{"compound": "Ru(0001) + 1/4 ML O (hcp hollows, 2×2)", "system": "band of the rock of CH3 bonded to three Ru (the lower in wavenumber of 2 such; one mode per cell) at the reacting site after the step AlMe3 → AlMe2* + Me*, cell area 1.0 nm²", "method": "PBEsol", "remark": "not checked against measurements; the product may have lower forms", "out-of-plane IR intensity per cell [km/mol]": 0.1}
{"compound": "bare Mo(110) surface", "system": "band of the antisymmetric C-H stretch of CH2 bonded to C and three Mo (one mode per cell) at the reacting site before the step Et* → CH2=CH2* + H* (earlier: Et is adsorbed alone), cell area 1.1 nm²", "method": "r2SCAN+rVV10", "remark": "not checked against measurements", "out-of-plane IR intensity per cell [km/mol]": 0.0}
{"compound": "Si0.5Ge0.5(100), with OH on each dimer's Si and H on its Ge, on alternate sides of the row", "system": "band of the bend of GeH bonded to three Si (2 modes per cell) at the reacting site after the step O-H* + SiMe3(NMe2) → O-SiMe3* + HNMe2, 1.2 nm² cell", "method": "PBEsol", "remark": "not checked against measurements; one random arrangement of the alloy; the product may have lower forms; rough, from few k-points", "per-cell infrared absorption intensity summed over x and y in the surface plane [km/mol]": 580}
{"compound": "Q³ α-cristobalite SiO2(101) surface (4.9 SiOH nm⁻²)", "system": "band of the C-C stretch of CH3 bonded to C (mixed with the N-C stretch of CH2 bonded to C and N; rock of CH3 bonded to C; the lower in wavenumber of 2 such; one mode per cell) at the reacting site before the step O-Hf(NEtMe)(OH)2* + H2O → O-Hf(OH)3* + HNEtMe (earlier: Hf(NEtMe)4 binds at O-H and loses NEtMe as HNEtMe, then H2O replaces the grafted group's NEtMe with OH, releasing HNEtMe (twice)), cell area 1.6 nm²", "method": "PBEsol", "remark": "not checked against measurements; rough, from few k-points", "per-cell infrared absorption intensity summed over x and y in the surface plane [km/mol]": 6.4}
{"compound": "hydroxylated (-111) face of monoclinic-phase HfO2 with singly coordinated OH at 2.3 nm⁻² and bridging OH at 2.3 nm⁻²", "system": "band of the C-C stretch of CH3 bonded to C (mixed with the rock of CH3 bonded to C; the lower in wavenumber of 2 such; one mode per cell) at the reacting site after the step OH* + EtSH → SEt* + H2O, cell area 1.3 nm²", "method": "PBEsol", "remark": "not checked against measurements; the product may have lower forms", "out-of-plane IR intensity per cell [km/mol]": 0.5}
{"compound": "otherwise hydrogen-terminated Si(110) surface", "system": "band of the Si-C stretch of CH3 bonded to Si (one mode per cell) at the reacting site after the step SiH3CH3(g) → SiH3* + CH3* (at two bonded surface atoms (bare Si and bare Si)), cell area 1.3 nm²", "method": "rev-vdW-DF2", "remark": "not checked against measurements; the product may have lower forms", "out-of-plane IR intensity per cell [km/mol]": 0.8}
{"compound": "amorphous InGaZnO4 with a surface OH density of 6.9 nm⁻²", "system": "band of the rock of CH3 bonded to C (the highest in wavenumber of 4 such; one mode per cell) at the reacting site before the step O-AlMe(OiPr)* + H2O → O-Al(OH)(OiPr)* + CH4 (earlier: AlMe2(OiPr) monomer binds at O-H and loses Me as CH4), cell area 1.2 nm²", "method": "PBEsol", "remark": "not checked against measurements; one small patch, and a learned potential made the glass", "out-of-plane IR intensity per cell [km/mol]": 4.2}
{"compound": "β-Si3N4(0001) with 6.0 NH2 and 6.0 NH per nm²", "system": "band of the N-H stretch of hydrogen-bonded NH2 bonded to Hf and Si (the higher in wavenumber of 2 such; one mode per cell) at the reacting site after the step N-HfCl(NH2)2* + NH3 → N-Hf(NH2)3* + HCl (earlier: HfCl4 binds at N-H and loses Cl as HCl, then NH3 replaces the grafted group's Cl with NH2, releasing HCl (twice)), 1.5 nm² cell", "method": "PBEsol", "remark": "not checked against measurements; the product may have lower forms", "out-of-plane IR intensity per cell [km/mol]": 17}
{"compound": "amorphous Al2O3 with a surface OH density of 7.2 nm⁻²", "system": "band of the Al-O stretch of OH bonded to Al (one mode per cell) at the reacting site before the step O-H* + SiMe3(NMe2) → O-SiMe3* + HNMe2, cell area 1.1 nm²", "method": "r2SCAN+rVV10", "remark": "not checked against measurements; one small patch, and a learned potential made the glass", "out-of-plane IR intensity per cell [km/mol]": 31}
{"compound": "(2×2)-O/Ir(111), 0.25 ML in fcc hollow sites", "system": "band of the O-H stretch of weakly hydrogen-bonded OH bonded to two Ir (one mode per cell) at the reacting site after the step RuCp2 → C10H9Ru* + H* (RuCp2 dissociates at a C-H bond of a ring), cell area 1.0 nm²", "method": "rev-vdW-DF2", "remark": "not checked against measurements; the product may have lower forms", "out-of-plane IR intensity per cell [km/mol]": 18}
{"compound": "bare monoclinic WO3 (001) slab", "system": "band of the antisymmetric Mo-O stretch of O bonded to Mo and W (mixed with the W-O stretch of O bonded to Mo and W; one mode per cell) at the reacting site after the step MoO2Cl2 → MoO2Cl* + Cl*, cell area 1.1 nm²", "method": "PBEsol", "remark": "not checked against measurements; the product may have lower forms; less sure, as it couples to atoms that were held; rough, from few k-points", "per-cell infrared absorption intensity summed over x and y in the surface plane [km/mol]": 730}
{"compound": "clean Ge(100)-p(2×2) with buckled dimers", "system": "band of the Mo-O stretch of O bonded to Ge and Mo (one mode per cell) at the reacting site after the step MoO2Cl2 → MoO2Cl* + Cl*, cell area 1.3 nm²", "method": "PBEsol", "remark": "not checked against measurements; the product may have lower forms; rough, from few k-points", "per-cell infrared absorption intensity summed over x and y in the surface plane [km/mol]": 390}
{"compound": "bare Rh(111) surface", "system": "band of the antisymmetric deformation of CH3 bonded to Al (mixed with the antisymmetric deformation of CH3 bonded to Al and Rh; 3 modes per cell) at the reacting site after the step AlMe3 → AlMe2* + Me*, cell area 1.0 nm²", "method": "r2SCAN+rVV10", "remark": "not checked against measurements; the product may have lower forms", "out-of-plane IR intensity per cell [km/mol]": 0.1}